Simulation summary

| Crystal | Space group | Case | Method | Remark | Result |
|---|---|---|---|---|---|
| Sn5Ge8Si | Cm | substitutional Bi impurity at the Sn site (Bi_Sn) (site 2 of 5), sublattice concentration 1/15 | r2SCAN+SOC | - | computed energy separation between the highest filled and lowest empty states 0.000 eV |
| Ti13Nb3 | Amm2 | substitutional Hf impurity at the Ti site (Hf_Ti) (site 1 of 7), sublattice concentration 1/26 | PBEsol | - | substitutional energy 0.2 eV |
| HfZr4TiN6 | P3m1 | substitutional Mo impurity at the Zr site (Mo_Zr) (site 1 of 4), sublattice concentration 1/16 | r2SCAN+rVV10+SOC | - | density of states N(E) averaged over approximately EF ± 0.4 eV 0.340 states/eV per atom |
| TiAgAl2 | I-4m2 | - | r2SCAN+D3(BJ)-ATM | - | density of states N(E) averaged over approximately EF ± 0.4 eV 0.740 states/eV per atom |
| PdGeBi | C2/m | (100) surface, 8.8 Å film | r2SCAN+rVV10 | doubtful: it includes the strain energy of another functional's geometry | specific surface energy 0.7 J m⁻² |
| ScTaO4 | P2/m | neutral Sc vacancy, 24-atom cell | optB88-vdW | - | total magnetic moment per cell 3.001 μB; maximum spin magnetic moment on a single atom 0.329 μB |
| Sc3IrO | R-3c | (10-10) facet, 5.3 Å thick film | PBEsol | - | work function Φ 3.1 eV |
| TaNi2P2 | - | film, in (11-20) orientation,, film thickness ~15 Å, plane indexed on the ordered lattice, Pt replacing the outermost Ni atoms | SCAN+rVV10 | - | density of states N(E) averaged over approximately EF ± 0.2 eV 0.512 states/eV per atom |
| BaCaZnNSb | P21/m | - | SCAN | doubtful: it includes the strain energy of another functional's geometry | formation energy from the elements -0.9 eV/atom |
| Ir8Pt | I4/mmm | - | r2SCAN | - | lattice parameter a 8.182 Å; cell length c 3.851 Å |
| LuInO3 | Pnma | (001) surface, 10.8 Å film | r2SCAN+D4 | - | ionisation energy 6.0 eV |
| LaRh6Se8 | R-3 | substitutional N impurity at the Se site (N_Se) (3-fold site), sublattice concentration 1/16 | r2SCAN-L | doubtful: it includes the strain energy of another functional's geometry | substitutional energy 1.5 eV |
| LaIrAuGa2 | P4/nmm | (100) facet, 8.6 Å thick film | v2-sregTM | - | work function Φ 3.7 eV |
| Nb5Mo4 | I4/mmm | (110) facet, 6.8 Å thick film | PBEsol | - | work function Φ 4.6 eV |
| WTi2VO8 | Cmmm | (100) facet, 9.8 Å thick film | r2SCAN+D3(BJ) | not the ground state | magnetic moment per atom 0.2 Bohr magnetons per atom |
| InAl2N2P | Cm | neutral interstitial P (P_i), 36-atom supercell, elemental reference states | mBEEF | doubtful: it includes the strain energy of another functional's geometry | formation enthalpy 3.7 eV |
| Hf2MoGa5 | I4/mmm | neutral antisite Ga on the Hf sublattice (Ga_Hf), 32 atoms/cell | r2SCAN | - | density of states N(E) averaged over approximately EF ± 0.4 eV 0.437 states/eV per atom |
| AlB2P3 | Pmm2 | neutral Al vacancy (V_Al), 48 atoms/cell | HSE06 | - | computed largest gap near EF 0.400 eV; computed energy separation between the highest filled and lowest empty states 0.000 eV |
| SrZrO3 | Pnma | substitutional In impurity at the Sr site (In_Sr), sublattice concentration 1/8 | GAM | doubtful: it includes the strain energy of another functional's geometry | substitutional energy 4.6 eV |
| ScSbO4 | P21/c | - | LAK | - | computed largest gap near EF 3.292 eV; computed energy separation between the highest filled and lowest empty states 3.292 eV |
| La3AgO6 | P2/m | (110) facet, 6.4 Å thick film | r2SCAN | - | ionisation energy 5.6 eV |
| TiNb2V | F-43m | - | PBEsol | - | density of states N(E) averaged over approximately EF ± 0.2 eV 1.892 states/eV per atom; mean carrier speed at the Fermi energy 3.597 10⁵ m/s |
| MgPtAs | F-43m | (110) facet, 12.8 Å thick film | r2SCAN+SOC | - | work function Φ 4.2 eV |
| Ta3W2Mo | P3m1 | (11-20) surface, 6.8 Å film | PET-OMat-S (machine-learned potential) | - | specific surface energy 2.7 J m⁻² |